compound, space group, theory, result
BaMn2Sb2, I4/mmm, r2SCAN+rVV10, minimum Mn–Sb interatomic distance 2.74 Å; minimum Ba–Sb interatomic distance 3.66 Å
Ag7Yb2, Cmcm, r²SCAN, minimum Ag–Ag interatomic distance 2.72 Å; minimum Yb–Ag interatomic distance 3.17 Å